DFT results

amorphous Sc2O3, reaction Sc-O + H2O → Sc-OH + H-O of one molecule with one Sc-O bond, at one 2.11 Å bond picked for a low transition state and for a low product, with the attacked Sc bonded to 6 O, and the leaving O to 4 Sc at angles of 101°, 104° and 113° to the bond by r²SCAN on r²SCAN+rVV10 geometries (remark: barely checked against measurements; a learned potential made the glass; probably about 0.2 eV too low, to judge by coupled cluster on molecules; the search is unsure in glasses with a metal; the attacked bond doesn't fully break) -> transition-state energy (relative to the free gas and the empty glass) 0.11 eV, activation barrier (from the molecule's lowest state beside the bond) 0.59 eV
bare Mo(110), reaction MoO2Cl2 → MoO2Cl* + Cl* at a full inhibitor layer of bis(dimethylamino)dimethylsilane (bound by SiMe2(NMe2)2 → SiC6H17N2* + ½ H2; 2.0 per nm²), 1.54 nm² cell by r²SCAN+rVV10 (remark: not checked against measurements; the inhibitors move aside, over an unknown barrier; the top may be a constrained point on the way into the layer) -> transition-state energy (relative to the separated reactants) -1.38 eV
amorphous Si2N2O functionalized with NH2 at 1.7/nm², OH at 3.4/nm² and NH at 3.4/nm², reaction O-H* + GeCl4 → O-GeCl3* + HCl, 1.18 nm² cell by ωB97M-V//r²SCAN+rVV10 (remark: r2SCAN+rVV10 missed its lab check on barriers; its edge-sharing tetrahedra may be unusually reactive; one patch of a glass that a learned potential made; the slab has a lower form) -> transition-state energy (relative to the separated reactants) 0.18 eV
bare Cu(111), reaction [C2H5O]* + RuCp2 → C5H5* + [C2H5O]Ru(C5H5) (RuCp2 = bis(cyclopentadienyl)ruthenium) at a full inhibitor layer of ethanol (bound by EtOH → C2H5O* + ½ H2; 4.7 per nm²), less one molecule per cell,, 1.48 nm² cell by r²SCAN+rVV10 (remark: not checked against measurements; a lower path may exist; an inhibitor lifts off the surface, over an unknown barrier; from a constrained structure, not a true saddle; the true top may be higher) -> transition-state energy (relative to the separated reactants) 2.17 eV, activation barrier (from the adsorbed state) 2.89 eV
amorphous Al2O3 surface bearing 7.2 OH groups per nm², reaction O-H* + Mo(PhEt)2 → O-Mo(PhEt)(PhEt·H)* (Mo(PhEt)2 = bis(ethylbenzene)molybdenum) at a full inhibitor layer of bis(dimethylamino)dimethylsilane (bound by SiMe2(NMe2)2 + H* → SiC4H12N* + C2H7N; 1.8 per nm²), less one molecule per cell,, 1.11 nm² cell by r²SCAN+rVV10 (remark: not checked against measurements; an unconfirmed saddle; one patch of a glass that a learned potential made; the slab has a lower form) -> transition-state energy (relative to the separated reactants) 0.37 eV, shift of the transition-state energy by the inhibitor (inhibited less uninhibited surface, each at its best site) 0.10 eV
a-HfO2 (6.7 OH/nm²) after the reaction O-H* + Ru(EtCp)2 → O-Ru(EtCp)* + EtCpH, reaction Ru(EtCp)* + H2 → RuH* + EtCpH, 1.19 nm² cell by optB88-vdW//r²SCAN+rVV10 (remark: not checked against measurements; from a constrained structure, not a true saddle; one patch of a glass that a learned potential made) -> transition-state energy (relative to the separated reactants) 0.93 eV
clean tungsten (110) surface, reaction Hf(NMe2)4 → C8H23HfN4* + H* (by C-H scission; Hf(NMe2)4 = tetrakis(dimethylamido)hafnium) at a full inhibitor layer of thiophene (bound by thiophene → C4H4S*; 2.7 per nm²), 1.48 nm² cell by rev-vdW-DF2//r²SCAN+rVV10 (remark: not checked against measurements) -> transition-state energy (relative to the separated reactants) 0.20 eV, activation barrier (from the adsorbed state) 1.05 eV, shift of the transition-state energy by the inhibitor (inhibited less uninhibited surface, each at its best site) 3.24 eV, reaction energy (from the separated reactants to the adsorbed products) -0.18 eV
Si(100)-(2×1):H with one H per dimer atom, reaction MoO2Cl2 → MoO2Cl* + Cl* (opening one of the surface's Si-Si bonds), 1.18 nm² cell by HSE06-D3(BJ)//r²SCAN+rVV10 (remark: r2SCAN+rVV10 missed its lab check on barriers; a lower path may exist; a spin crossing wasn't calculated; other bonds change too) -> transition-state energy (relative to the separated reactants) 0.52 eV, largest barrier from a minimum on the path itself 1.94 eV
clean ruthenium (0001) surface, reaction HfCl4 → HfCl3* + Cl* at a full inhibitor layer of 1-hexyne (bound by BuCCH → C6H9* + ½ H2; 6.3 per nm²), less one molecule per cell,, 1.57 nm² cell by r²SCAN+rVV10 (remark: not checked against measurements; from a constrained structure, not a true saddle; the top may be a constrained point on the way into the layer) -> transition-state energy (relative to the separated reactants) 0.74 eV, activation barrier (from the adsorbed state) 1.11 eV, shift of the transition-state energy by the inhibitor (inhibited less uninhibited surface, each at its best site) 3.56 eV
α-cristobalite SiO2(101) surface with a coverage of 4.9 F/nm², etch step (*O)SiF3 + HF(g) + HF(g) → *OH + HF(g) + SiF4(g) (HF breaking the last Si-O back bond, with a second HF as the proton's relay; once the site has reacted with 2 HF), 1.63 nm² cell by HSE06-D3(BJ)//r²SCAN+rVV10 with a ωB97M-V cluster correction (remark: r2SCAN+rVV10 missed its lab check on barriers) -> transition-state energy (relative to the separated reactants) 0.58 eV, reverse barrier (from the adsorbed products) 1.26 eV
bare Co(0001), reaction CoCp2 → C10H9Co* + H* (by C-H scission; CoCp2 = bis(cyclopentadienyl)cobalt) at a full inhibitor layer of aniline (bound by aniline → C6H6N* + ½ H2; 2.0 per nm²), 1.47 nm² cell by r²SCAN+rVV10 (remark: not checked against measurements; an unconfirmed saddle; the inhibitors move aside, over an unknown barrier) -> transition-state energy (relative to the separated reactants) 0.27 eV, activation barrier (from the adsorbed state) 1.00 eV, shift of the transition-state energy by the inhibitor (inhibited less uninhibited surface, each at its best site) 1.27 eV
amorphous TiO2 surface bearing 4.1 OH groups per nm², reaction [C4H9O3P]H* + MoCl5 → [C4H9O3P]MoCl4* + HCl at a full inhibitor layer of butylphosphonic acid (bound by BuPO3H2 + OH* → PC4H10O3* + H2O; 3.4 per nm²), less one molecule per cell,, 1.46 nm² cell by r²SCAN+rVV10 (remark: not checked against measurements; from a constrained structure, not a true saddle; one patch of a glass that a learned potential made; the products lie above the transition state; the reference layer relaxed to a lower form) -> transition-state energy (relative to the separated reactants) -0.60 eV
amorphous Si3N4 with 4.3 NH2 and 4.3 NH per nm², carrying the product of N-H* + Ru(EtCp)(dmpd) → N-Ru(EtCp)* + Hdmpd, reaction Ru(EtCp)* + H2 → RuH* + EtCpH, 1.16 nm² cell by HSE06-D3(BJ)//r²SCAN+rVV10 (remark: not checked against measurements; a lower path may exist; its edge-sharing tetrahedra may be unusually reactive; one patch of a glass that a learned potential made; the precursor's own reaction is doubtful; the reference surface relaxed to a lower form; the slab has a lower form; the surface rearranged as it relaxed) -> transition-state energy (relative to the separated reactants) 0.71 eV
bare TiN(100) surface, reaction Mo(PhEt)2 → Mo(PhEt)* + PhEt* (Mo(PhEt)2 = bis(ethylbenzene)molybdenum) at a full inhibitor layer of bis(dimethylamino)dimethylsilane (bound by SiMe2(NMe2)2 → SiC4H12N* + C2H6N*; 1.1 per nm²), 1.78 nm² cell by optB88-vdW//r²SCAN+rVV10 (remark: not checked against measurements; a structure isn't fully relaxed; from a constrained structure, not a true saddle) -> transition-state energy (relative to the separated reactants) 3.57 eV, shift of the transition-state energy by the inhibitor (inhibited less uninhibited surface, each at its best site) 3.73 eV
non-crystalline SiC hydrogenated to 42 at.% H (cell formula Si40C44H60), reaction Si-Si + HCl → Si-Cl + H-Si of one molecule with one Si-Si bond, lowest found in a search over such bonds by rev-vdW-DF2 on r²SCAN+rVV10 geometries (remark: barely checked against measurements; the glass is a bond-switching model; probably about 0.2 eV too low, to judge by coupled cluster on molecules) -> transition-state energy (relative to the free gas and the empty glass) 0.29 eV
amorphous SiO2 with one OH group per six Si atoms (Si36O75H6 model), reaction Si-OH + HF → Si-F + H2O of one molecule with one Si-OH bond, at one 1.61 Å bond picked as typical, with the attacked Si bonded to 4 O, and the leaving O to 1 H and 1 Si at an angle of 124° to the bond by PBE0-D3(BJ) on r²SCAN+rVV10 geometries (remark: barely checked against measurements; the glass is a bond-switching model; probably about 0.2 eV too low, to judge by coupled cluster on molecules; the highest of 2 saddles) -> transition-state energy (relative to the free gas and the empty glass) 0.72 eV, activation barrier (from the molecule's lowest state beside the bond) 1.28 eV
clean InN(0001)-2×2 with In adatoms, reaction H2(g) → H* + H* (dissociative adsorption; H goes to the In adatom and H to the In rest atom) at an adatom and the nearest rest atom (bare In and bare In), 1.30 nm² cell by RPBE//r²SCAN+rVV10 (remark: r2SCAN+rVV10 missed its lab check on barriers; its electronic state is in doubt; the path was followed in a higher electronic state) -> transition-state energy (relative to the separated reactants) 0.78 eV
hydroxylated (0001) surface of wurtzite ZnO with 5.6 bridging OH groups per nm², reaction O-H* + Hf(NMe2)4 → O-Hf(NMe2)3* + HNMe2 (Hf(NMe2)4 = tetrakis(dimethylamido)hafnium), 1.08 nm² cell by HSE06-D3(BJ)//r²SCAN+rVV10 (remark: r2SCAN+rVV10 missed its lab check on barriers; crowded by its periodic images; the polar slab has an unscreened field) -> transition-state energy (relative to the separated reactants) -3.07 eV
organosilica glass (SiCOH) with equimolar CH3 and Si (model composition Si22C22O33H66), reaction Si-O + HF → Si-F + H-O of one molecule with one Si-O bond, at one 1.63 Å bond picked for a low transition state, with the attacked Si bonded to 3 O and 1 C, and the leaving O to 2 Si at an angle of 132° to the bond by r²SCAN+rVV10 (remark: barely checked against measurements; the glass is a bond-switching model; probably about 0.2 eV too low, to judge by coupled cluster on molecules; the highest of 2 saddles; a higher saddle may lie on the way) -> transition-state energy (relative to the free gas and the empty glass) 0.56 eV, activation barrier (from the molecule's lowest state beside the bond) 1.11 eV
clean C54-TiSi2(001) surface, reaction Ru(tmm)(CO)3 → Ru(tmm)(CO)2* + CO* (Ru(tmm)(CO)3 = tricarbonyl(trimethylenemethane)ruthenium) at a full inhibitor layer of 3-hexyne (bound by hexyne → C6H9* + H*; 2.6 per nm²), 1.57 nm² cell by optB88-vdW//r²SCAN+rVV10 (remark: not checked against measurements; an unconfirmed saddle; the slab has a lower form) -> transition-state energy (relative to the separated reactants) 0.86 eV, activation barrier (from the adsorbed state) 1.39 eV, shift of the transition-state energy by the inhibitor (inhibited less uninhibited surface, each at its best site) 3.04 eV
bare WC(0001), ending in W, reaction MoCl5 → MoCl4* + Cl* at a full inhibitor layer of aniline (bound by aniline → C6H6N* + ½ H2; 3.4 per nm²), 0.88 nm² cell by rev-vdW-DF2//r²SCAN+rVV10 (remark: not checked against measurements; from a constrained structure, not a true saddle; the top may be a constrained point on the way into the layer) -> transition-state energy (relative to the separated reactants) -1.15 eV
hydrogenated amorphous silicon carbon nitride (SiCN:H) with 39 at.% H (model composition Si36N22C28H54), reaction Si-CH3 + H2 → Si-H + CH4 of one molecule with one Si-CH3 bond, at one 1.88 Å bond picked as typical, with the attacked Si bonded to 4 C, and the leaving C to 3 H and 1 Si at angles of 107°, 113° and 115° to the bond by rev-vdW-DF2 on r²SCAN+rVV10 geometries (remark: barely checked against measurements; the glass is a bond-switching model; other bonds change too; probably about 0.2 eV too low, to judge by coupled cluster on molecules) -> transition-state energy (relative to the free gas and the empty glass) 2.89 eV, activation barrier (from the molecule's lowest state beside the bond) 3.03 eV
a-MgAl2O4, reaction Mg-O + H2O → Mg-OH + H-O of one molecule with one Mg-O bond, lowest found in a search over such bonds by PBE0-D3(BJ) on r²SCAN+rVV10 geometries (remark: barely checked against measurements; a learned potential made the glass; probably about 0.2 eV too low, to judge by coupled cluster on molecules; the search is unsure in glasses with a metal; the molecule may have easier ways to react) -> transition-state energy (relative to the free gas and the empty glass) -0.17 eV
OH-covered wurtzite CoO(0001) (5.7 bridging OH/nm²) as a model for the native oxide on Co, reaction Ru(tmm)(CO)3 → Ru(tmm)(CO)2* + CO (Ru(tmm)(CO)3 = tricarbonyl(trimethylenemethane)ruthenium) at a full inhibitor layer of acetic acid (bound by AcOH + OH* → C2H3O2* + H2O; 5.7 per nm²), 1.40 nm² cell by HSE06-D3(BJ)//r²SCAN+rVV10 (remark: not checked against measurements; from a constrained structure, not a true saddle) -> transition-state energy (relative to the separated reactants) 6.06 eV, activation barrier (from the adsorbed state) 6.48 eV, shift of the transition-state energy by the inhibitor (inhibited less uninhibited surface, each at its best site) 4.87 eV